Simulation summary

PBEsol run on tetragonal Mg4MnPd5 (#123), (110) surface, 6.4 Å thick film (remark: not the ground state; doubtful) finished: mean density of states in a window of roughly ±0.2 eV centred on EF = 0.495 states/eV per atom
HSE06 run on orthorhombic Ga3As2Sb (#36), (110) surface, 4.0 Å thick film finished: calculated minimum direct energy gap = 2.473 eV
PBEsol run on tetragonal Mn3Fe3Ni4 (#123) (remark: doubtful) finished: ΔHf = 0.0 eV/atom
LAK run on cubic Cr2Ir (#227), Sb atom occupying a Cr lattice site, on 1 of 16 sublattice sites (remark: doubtful: it includes the strain energy of another functional's geometry) finished: substitutional energy = 1.9 eV